First-principles data

La2Bi4O9 (space group C2, No. 5); the Bethe-Salpeter equation for an X-ray absorption spectrum (on r2SCAN's bands) (remark: at one of O's 5 sites); cross-section at the first peak of the O K edge by the Bethe-Salpeter equation 1.71 Mb
TmBi2O4Cl (space group P4/mmm); the Bethe-Salpeter equation for an X-ray absorption spectrum (on r2SCAN's bands); cross-section at the first peak of the O K edge by the Bethe-Salpeter equation 2.07 Mb
BaLaAlO4 (space group P2_12_12_1, No. 19); the Bethe-Salpeter equation for an X-ray absorption spectrum (on r2SCAN's bands) (remark: at one of O's 4 sites); cross-section at the first peak of the O K edge by the Bethe-Salpeter equation 2.14 Mb
B2S2O9 (space group C2, No. 5); the Bethe-Salpeter equation for an X-ray absorption spectrum (on r2SCAN's bands); cross-section at the first peak of the O K edge by the Bethe-Salpeter equation 2.69 Mb
Bi2Si3O9 (space group P6_3/m, No. 176); the Bethe-Salpeter equation for an X-ray absorption spectrum (on r2SCAN's bands) (remark: at one of O's 2 sites); cross-section at the first peak of the O K edge by the Bethe-Salpeter equation 1.43 Mb
La2PtO4 (space group Cmce, No. 64), element: O, site: O2; the Bethe-Salpeter equation for an X-ray absorption spectrum (on r2SCAN's bands) (remark: at one of O's 2 sites); cross-section at the first peak of the O K edge by the Bethe-Salpeter equation 1.49 Mb
Cs2PbO2 (space group P-1); the Bethe-Salpeter equation for an X-ray absorption spectrum (on r2SCAN's bands) (remark: at one of O's 4 sites); cross-section at the first peak of the O K edge by the Bethe-Salpeter equation 2.44 Mb
ZnHPO4·H2O (space group P1); the Bethe-Salpeter equation for an X-ray absorption spectrum (on r2SCAN's bands) (remark: at one of O's 5 sites); cross-section at the first peak of the O K edge by the Bethe-Salpeter equation 2.82 Mb
CrVO4-type InPO4; the Bethe-Salpeter equation for an X-ray absorption spectrum (on r2SCAN's bands) (remark: at one of O's 2 sites); cross-section at the first peak of the O K edge by the Bethe-Salpeter equation 2.47 Mb
zircon-type LuVO4 (space group I41/amd); the Bethe-Salpeter equation for an X-ray absorption spectrum (on r2SCAN's bands); cross-section at the first peak of the O K edge by the Bethe-Salpeter equation 2.00 Mb
wolframite-type ZnMoO4; the Bethe-Salpeter equation for an X-ray absorption spectrum (on r2SCAN's bands) (remark: at one of O's 2 sites); cross-section at the first peak of the O K edge by the Bethe-Salpeter equation 3.14 Mb
baddeleyite-type NbON; the Bethe-Salpeter equation for an X-ray absorption spectrum (on r2SCAN's bands); cross-section at the first peak of the O K edge by the Bethe-Salpeter equation 1.52 Mb
Ho2O2(SO4) (space group C2/c, No. 15), element: O, site: O3; the Bethe-Salpeter equation for an X-ray absorption spectrum (on r2SCAN's bands) (remark: at one of O's 3 sites); cross-section at the first peak of the O K edge by the Bethe-Salpeter equation 1.87 Mb
Ba3Ge2B6O16 (space group P-1, No. 2); the Bethe-Salpeter equation for an X-ray absorption spectrum (on r2SCAN's bands); cross-section at the first peak of the O K edge by the Bethe-Salpeter equation 1.59 Mb
Ga4SnO8 (space group C2/m, No. 12); the Bethe-Salpeter equation for an X-ray absorption spectrum (on r2SCAN's bands) (remark: at one of O's 4 sites); cross-section at the first peak of the O K edge by the Bethe-Salpeter equation 2.01 Mb
K2SnO3 (space group Pnma, No. 62); the Bethe-Salpeter equation for an X-ray absorption spectrum (on r2SCAN's bands) (remark: at one of O's 2 sites); cross-section at the first peak of the O K edge by the Bethe-Salpeter equation 1.84 Mb
LiDyOSe (space group P4/nmm, No. 129); the Bethe-Salpeter equation for an X-ray absorption spectrum (on r2SCAN's bands); cross-section at the first peak of the O K edge by the Bethe-Salpeter equation 1.77 Mb
Ti3Sn7O20 (space group Cmmm, No. 65); the Bethe-Salpeter equation for an X-ray absorption spectrum (on r2SCAN's bands) (remark: at one of O's 6 sites); cross-section at the first peak of the O K edge by the Bethe-Salpeter equation 0.74 Mb
Ba3Te2O9 (space group P6_3/mmc, No. 194); the Bethe-Salpeter equation for an X-ray absorption spectrum (on r2SCAN's bands) (remark: at one of O's 2 sites); cross-section at the first peak of the O K edge by the Bethe-Salpeter equation 2.14 Mb
SrYGa3O7 (space group Cmm2, No. 35), element: O, site: O1; the Bethe-Salpeter equation for an X-ray absorption spectrum (on r2SCAN's bands); cross-section at the first peak of the O K edge by the Bethe-Salpeter equation 1.46 Mb
Ruddlesden–Popper Dy2Ti2O5S2; the Bethe-Salpeter equation for an X-ray absorption spectrum (on r2SCAN's bands) (remark: at one of O's 2 sites); cross-section at the first peak of the O K edge by the Bethe-Salpeter equation 1.57 Mb
ThTa2O7 (space group C2/m, No. 12); the Bethe-Salpeter equation for an X-ray absorption spectrum (on r2SCAN's bands) (remark: at one of O's 7 sites); cross-section at the first peak of the O K edge by the Bethe-Salpeter equation 2.18 Mb
Ag2TiO3 (space group C2/c); the Bethe-Salpeter equation for an X-ray absorption spectrum (on r2SCAN's bands) (remark: at one of O's 4 sites); cross-section at the first peak of the O K edge by the Bethe-Salpeter equation 2.15 Mb
α-NaVO3 (space group C2/c, No. 15); the Bethe-Salpeter equation for an X-ray absorption spectrum (on r2SCAN's bands) (remark: at one of O's 3 sites); cross-section at the first peak of the O K edge by the Bethe-Salpeter equation 2.72 Mb